individual W atom on the (110) surface of Ag by r²SCAN+rVV10 (remark: the adatom is metastable, as it's lower once it enters or rearranges the surface) => shortest adatom–Ag bond length at the global-minimum site 2.74 angstrom, perpendicular height over the clean surface's highest atom, in the most favorable site 1.27 angstrom, q_Bader at the most stable adsorption site 0.30 e, absolute Hirshfeld spin moment of the adatom at its most stable site 3.93 μ_B